* ZnAl5O8 (space group F-43m, No. 216): DFT (r2SCAN) modulus of rigidity (G) 72 GPa, tensile modulus 194 GPa
* Li4BeCl6 (space group Cc, No. 9): r²SCAN+rVV10 modulus of rigidity (G) 12 GPa, tensile modulus 30 GPa
* Nd2IrAg (space group P2_1/m, No. 11): DFT (PBEsol) modulus of rigidity (G) 25 GPa, tensile modulus 68 GPa
* YZr2Sn (space group Cmcm, No. 63): DFT (r2SCAN) modulus of rigidity (G) 47 GPa, tensile modulus 118 GPa
* InZr4S8 (space group R-3m, No. 166): DFT (r2SCAN) modulus of rigidity (G) 20 GPa, tensile modulus 46 GPa
* MgP2O6 (space group C2/c, No. 15): DFT (r2SCAN) modulus of rigidity (G) 58 GPa, tensile modulus 142 GPa
* Sn2Te3 (space group R-3m, No. 166): r²SCAN+rVV10 modulus of rigidity (G) 9 GPa, tensile modulus 24 GPa
* Sc2Mo (space group Cmcm, No. 63): DFT (r2SCAN) modulus of rigidity (G) 21 GPa, tensile modulus 57 GPa